Simulation summary

Task: estimate the SCAN result for HfSTe (R3m) (remark: doubtful: it includes the strain energy of another functional's geometry).
Answer: E_f -1.15 eV atom⁻¹